First-principles data

rock-salt SiC (space group Fm-3m) / PBE+D3(BJ) (remark: doubtful: it includes the strain energy of another functional's geometry) / energy relative to the P3m1 phase 665.2 meV per atom